Calculated properties

Hg$_{3}$ZnSSeTe$_{2}$ in Fmm2 was studied in Stillinger-Weber (force field), where its v$_{t}$ (polycrystal) equals 1.556 km s⁻¹ and its Debye temperature Θ$_{D}$ from the average sound velocity equals 170.4 K. Within PBEsol, a slab cut parallel to the (101) plane of YMg$_{5}$ (film thickness ca. 13 Å, Miller indices {301} in the underlying tetragonal lattice, Ag substitution at the outermost Mg positions) is found to have an average nearest-neighbor distance ⟨d$_{NN}$⟩ of 2.917 Å, a thickness d from the bottommost to the topmost atom of 11.11 Å and a nearest-neighbour distance from a substitution site to the rest of the slab of 2.700 Å. Te substituting for Sc in zircon-type ScVO4 in I41/amd (1 in 8) was studied in r2SCAN, where its total spin magnetic moment of the cell equals 1 Bohr magnetons and its highest spin magnetic moment among all atomic sites equals 0.708 Bohr magnetons. Within LDA, a neutral Ti vacancy in TiCoSi in P4/nmm (24-atom cell, from the pure elements) (remark: doubtful: it includes the strain energy of another functional's geometry) is found to have an energy of formation of 4.0 eV. The (311) surface of Mn3Ge in Pm-3m (5.4 Å film) was studied in HSE06 (remark: doubtful), where its work function equals 3.9 eV. Within PET-OMAD-S (machine-learned potential), a neutral missing Sn atom (10-fold site) in Sn$_{4}$Ni$_{2}$Pd in R$\bar{3}$m (28-atom cell, μ$_{i}$ = μ$_{i}$(pure element)) is found to have an energy of formation of 1.6 eV. Substitutional Sc on the Mg site (12-fold site) in MgB$_{7}$ in Imma (1-in-4 replacement) was studied in HSE06 (remark: doubtful: it includes the strain energy of another functional's geometry), where its substitution energy equals -0.6 eV. Within HSE06, the (001) facet of Cu$_{2}$LiKBr$_{4}$ in I222 (t$_{film}$ = 12.5 Å) is found to have an EA of 2.7 eV.